Calculated properties

sulfur solute at the Σ7 CSL symmetric tilt boundary (321)[-111] in fcc copper, substituting on the most open Cu site, one solute atom per 0.96 nm²
functional: r2SCAN meta-GGA
remark: this method missed its lab check
segregation energy from a substitutional site in bulk Cu (negative if bound): -0.45 eV

wurtzite ZnO (P63mc), vacancy of Zn, charge +1, spin 3/2, about C3v symmetry
functional: HSE06 hybrid DFT
net spin on all the O atoms: 2.94 electrons
net spin on all the Zn atoms: 0.06 electrons

layered hexagonal phase of GaN with a scandium cation fraction of 16.7%, constrained to stay flat, clamped to the wurtzite phase's (0001) plane at -2% biaxial strain, one quasi-random Ga40Sc8N48 cell
functional: DFT (PBEsol)
remark: not checked against measurements
lattice constant a: 3.173 Å
lattice constant c: 5.337 Å

W (Im-3m), (3 3 -2) surface, unreconstructed, vicinal to (110)
functional: r2SCAN+rVV10 on rescaled PBEsol geometries
remark: not checked against measurements
surface energy: 4.23 J/m²

Ni2Al3 (P-3m1), Cl on Al's site, the 1a Al site
functional: DFT (PBEsol)
remark: not checked against measurements
formation energy relative to that of Cl's most stable site (extreme Ni-rich limit, where a native defect costs no energy): 0.65 eV
formation energy relative to that of Cl's most stable site (extreme Al-rich limit, where a native defect costs no energy): 2.17 eV
formation energy relative to that of Cl's most stable site (chemical potentials midway between their two extremes): 1.41 eV

gas-phase dissociative electron attachment e⁻ + MoO2Cl2(NMe3) → MoOCl2(NMe3) + O⁻
functional: B2GP-PLYP-D3(BJ)//ωB97X-D3(BJ)
remark: not checked against measurements; a ground state's spin is unsure
thermochemical threshold energy at 0 K: 4.58 eV

Ru on S's site in free-standing monolayer 2H-WS2
functional: HSE06 hybrid DFT
remark: such sites, shapes and spins missed their lab check
net spin moment (charge +1): 3 μB
distance from the Ru atom to its nearest neighbour, W (charge +1): 2.66 Å
Bader charge of the Ru atom (charge +1): 0.25 e
net spin moment (charge 0): 2 μB
distance from the Ru atom to its nearest neighbour, W (charge 0): 2.65 Å
Bader charge of the Ru atom (charge 0): 0.05 e

Si in place of Al paired with C in place of N at the 180° domain wall on (10-10) in wurtzite AlN, the zigzag inversion boundary IDB*, charge 0, defect at (0.333, 0.667, 0) and (-0.333, 0.333, 0) of the non-polar parent's cell, one defect per 93 Å² of wall, wall moving held flat
functional: LDA on r2SCAN+rVV10 geometries
remark: not checked against measurements
highest overall climb for the wall to pass the defect (easier direction): 3.289 eV
highest overall climb for the wall to pass the defect (harder direction): 3.344 eV
barrier for the same area of wall without the defect: 2.976 eV

the gas-phase dissociation ZrH3(SH)⁻ → ZrH3 + SH⁻
functional: ωB97M-V//ωB97X-D3(BJ)
remark: not checked against measurements
dissociation energy at 0 K: 2.96 eV

4H-SiC (#186), (V_C–F_C) defect complex, 4H polytype, charge +1, on the C site with 4 Si at 1.89 Å and the C site with 4 Si at 1.88 to 1.90 Å, atom: C with 4 Si at 1.89 to 1.96 Å, 2.9 Å from the defect
functional: r2SCAN meta-GGA
Bader charge of C (ground state): -2.65 e
change in the Bader charge of C (from the perfect crystal): 0.08 e

Zr2Cu (C2/m), r2SCAN structure, axes b < c < a
functional: r2SCAN with spin–orbit coupling + Boltzmann transport with a constant mean free path
remark: the same calculation in r2SCAN missed its lab check; the mean Hall coefficient's sign depends on the scattering that is assumed
ordinary weak-field Hall coefficient at 295 K (negative if electron-like) (averaged over directions): 0.105 ×10⁻¹⁰ m³/C

MoCl5 adsorbed on fluorinated monoclinic ZrO2(-111), with 18.0 F per nm², coverage 0.75 per nm², intact
functional: ωB97M-V//r2SCAN+rVV10
remark: not checked against measurements; the surface is metastable, as it has a lower form; a bond of the surface opens
adsorption energy (negative if bound): -0.92 eV

amorphous In-Ga-Zn-O (In:Ga:Zn = 2:2:1), In atom (bonded to 4 O; 3.69 Å from the defect) at interstitial H (charge -1; as H on metal; nearest metals In at 1.9 Å, In at 1.9 Å, Zn at 3.0 Å, Ga at 3.3 Å and In at 3.4 Å)
functional: r2SCAN meta-GGA
remark: not checked against measurements; a learned potential made the glass; usually not the lowest form at this charge; without the cell's charged background, about 0.2 eV higher per unit of positive charge; with the core hole its sign may differ
initial-state In 1s binding-energy shift (relative to its element's mean in the defect-free film): 0.32 eV
initial-state In 1s binding-energy shift (relative to the same atom without the defect): -0.09 eV

amorphous In-Ga-Zn oxide (In:Ga:Zn = 4:2:3), O atom (neighbours Ga at 1.93 Å (which has 5 O), Zn at 2.02 Å (5 O), In at 2.24 Å (6 O), In at 2.26 Å (6 O)), defect-free, quenched sample 2, 1 eV broadening, energy scale calibrated to ZnO's measured peak
functional: r2SCAN with a full core hole
remark: not checked against measurements; a learned potential made the glass
peak cross-section of the O K-edge absorption (1st of 2 peaks): 0.99 Mb
peak cross-section of the O K-edge absorption (2nd of 2 peaks): 0.88 Mb

beta-Ga2O3 (C2/m), interstitial He, in the lowest form on its migration path
functional: r2SCAN meta-GGA
remark: not checked against measurements
relaxation volume (charge 0): 5.0 Å³

clean (0001) facet of Ru, reaction [C5H9O2]* + Ru(tmm)(CO)3 → [C5H9O2]Ru(tmm)(CO)2* + CO (Ru(tmm)(CO)3 = tricarbonyl(trimethylenemethane)ruthenium) at a full inhibitor layer of pivalic acid (bound by tBuCOOH → C5H9O2* + ½ H2; 3.8 per nm²), 1.57 nm² cell, gas at 10 Pa
functional: transition-state theory on r2SCAN+rVV10
remark: not checked against measurements; from a constrained structure, not a true saddle; the final products' energy is unknown; with estimated vibrations
log10 of the net rate per site in s⁻¹, ignoring competing reactions (150 °C): -36.3
log10 of the net rate per site in s⁻¹, ignoring competing reactions (250 °C): -29.6
log10 of the net rate per site in s⁻¹, ignoring competing reactions (350 °C): -25.0

amorphous In-Ga-Zn-O (In:Ga:Zn = 1:1:2), O atom (bonded to 1 In, 1 Ga and 1 Zn; 3.95 Å from the defect) at interstitial H (charge +1; as a hydroxyl; nearest metals In at 2.5 Å, Zn at 2.5 Å, In at 2.7 Å, In at 2.7 Å and Zn at 2.7 Å)
functional: LAK on r2SCAN geometries
remark: such values missed their lab check; a learned potential made the glass
quadrupole coupling C_Q of ¹⁷O: 4.46 MHz

monoclinic (P21/c) Hf0.5Zr0.5O2 with La on 12.5% of the cation sites and Ta on 12.5% of the cation sites, stress-free, one quasi-random Hf12Zr12La4Ta4O64 cell
functional: r2SCAN meta-GGA
mean static permittivity (at fixed strain): 22.1
lowest principal static permittivity (at fixed strain): 17.4
middle principal static permittivity (at fixed strain): 23.3
highest principal static permittivity (at fixed strain): 25.6

gas-phase DEA reaction e⁻ + FeO → Fe⁻ + O
functional: r2SCAN-D4//ωB97X-D3(BJ)
remark: not checked against measurements
thermochemical threshold energy at 0 K: 4.48 eV

gaseous TiH2Cl, name: chlorodihydridotitanium
functional: binary-encounter-Bethe (BEB) theory on Hartree-Fock orbitals with an ωB97M-V threshold
remark: not checked against measurements; Hartree-Fock's electronic state may differ from DFT's
total electron-impact ionization cross section at 70 eV: 7.98 Å²
total electron-impact ionization cross section at 100 eV: 7.61 Å²
total electron-impact ionization cross section at 200 eV: 5.92 Å²
total electron-impact ionization cross section at 500 eV: 3.44 Å²
total electron-impact ionization cross section at 1000 eV: 2.08 Å²

a-Ta2O5 slab with 4.7 surface OH per nm², reaction O-H* + Hf(NMe2)4 → O-Hf(NMe2)3* + HNMe2 (Hf(NMe2)4 = tetrakis(dimethylamido)hafnium) at a full inhibitor layer of butanethiol (bound by BuSH + OH* → C4H9S* + H2O; 3.1 per nm²), less one molecule per cell,, 1.27 nm² cell
functional: ωB97M-V//r2SCAN+rVV10
remark: not checked against measurements; one patch of a glass that a learned potential made; other bonds change too; the slab has a lower form
reaction energy (from the separated reactants to the adsorbed products): -3.89 eV
reaction energy (from the separated reactants to the separated products): -1.81 eV

a vacancy of W in free-standing monolayer 2H-WSe2
functional: r2SCAN+rVV10
remark: such values missed their lab check
transition level above valence band (-1/-2): 1.85 eV
transition level below conduction band (-1/-2): -0.15 eV
transition level relative to the vacuum level (-1/-2): -3.49 eV

monolayer SnSe2 on monolayer ZrSe2 (parallel, AbC BcA stacking), sites lettered from the bottom, anions in capitals, strained to a common lattice
functional: rev-vdW-DF2 with spin-orbit coupling
remark: not checked against measurements
valence band maximum relative to the vacuum above (at Γ): -5.754 eV
share of the valence band maximum on layer 1 from the bottom: 96 %
share of the valence band maximum on layer 2 from the bottom: 4 %
conduction band minimum relative to the vacuum above (at M): -5.543 eV
share of the conduction band minimum on layer 1 from the bottom: 52 %
share of the conduction band minimum on layer 2 from the bottom: 48 %

La substituting for Pt in free-standing monolayer 1T-PtSe2
functional: HSE06 hybrid DFT
remark: such values missed their lab check
transition level above valence band (+1/0): 0.13 eV
transition level below conduction band (+1/0): 1.85 eV
transition level relative to the vacuum level (+1/0): -6.00 eV
transition level above valence band (0/-1): 0.89 eV
transition level below conduction band (0/-1): 1.09 eV
transition level relative to the vacuum level (0/-1): -5.25 eV

gaseous ReOF4⁻, singlet, anion of: tetrafluorooxorhenium
functional: r2SCAN-D4//ωB97X-D3(BJ)
electronic energy of the triplet relative to the singlet: 0.17 eV

clean Si(001)-2×1, band of the bend of GeH bonded to three Si (2 modes per cell) at the reacting site after the step AsH3(g) → AsH2* + H* (at neighbouring atoms of two dimers in one row (bare Si and bare Ge)), 2.4 nm² cell
functional: r2SCAN+rVV10
remark: not checked against measurements; this method's intensities are noisy on Si and Ge, and weak ones by twofold or more; the product may have lower forms
infrared intensity (per cell, field normal to the surface): 0.0 km/mol

gaseous B(NMe2), name: (dimethylamido)boron
functional: r2SCAN-D4//ωB97X-D3(BJ)
remark: not checked against measurements
adiabatic ionization energy: 8.02 eV

about 10 Å of melt-quenched TiN sandwiched between fcc Cu(111) contacts, the lowest in energy of 3 small samples, listed from the bottom up, close-packed rows parallel, the two leads aligned
functional: PBEsol + Landauer transport
remark: the same calculation in r2SCAN missed its lab check on sharp joins of pure metals; a learned potential made the glass
specific resistance: 4.15 fΩ m²
mean electron reflection probability: 82.2 %
Landauer conductance per area: 0.1981 ×10¹⁵ S/m²

gaseous MoH, name: molybdenum monohydride
functional: binary-encounter-Bethe (BEB) theory on Hartree-Fock orbitals with an ωB97M-V threshold
remark: not checked against measurements; Hartree-Fock's electronic state may differ from DFT's
electron-impact ionization rate coefficient (Maxwellian electrons, kT = 2 eV): 6.9e-16 m³/s
electron-impact ionization rate coefficient (Maxwellian electrons, kT = 3 eV): 3.9e-15 m³/s
electron-impact ionization rate coefficient (Maxwellian electrons, kT = 5 eV): 1.8e-14 m³/s
electron-impact ionization rate coefficient (Maxwellian electrons, kT = 10 eV): 6.7e-14 m³/s

wurtzite AlN alloyed with La at 8.33% of the cation sites, (0001) film at -1% biaxial strain, one quasi-random Al44La4N48 cell
functional: r2SCAN+rVV10
remark: the same calculation in HSE06 missed its lab check
computed band gap (counting any defect levels): 3.42 eV

substitutional Ni (Si site) at the (110) twin boundary of NiSi in the MnP structure, 1.47 solute atoms per nm²
functional: r2SCAN meta-GGA
shortest Ni-Si distance: 2.27 Å
shortest Ni-Ni distance: 2.44 Å
Bader charge of the Ni solute: -0.22 e
expansion normal to the boundary, relative to the clean one: -0.06 Å

Mn on the Al site at the metastable symmetric Σ5 [001] tilt boundary with (310) boundary plane in θ-CuAl2, one solute atom per 0.91 nm²
functional: r2SCAN meta-GGA
remark: not checked against measurements
Rice-Wang change in the work of separation per solute atom (negative if embrittling) (solute left where the cleavage finds it): 0.39 eV
change in the work of separation per area (solute left where the cleavage finds it): 0.07 J/m²
free-surface segregation energy from a substitutional site in bulk CuAl2 (negative if bound) (solute left where the cleavage finds it): 0.00 eV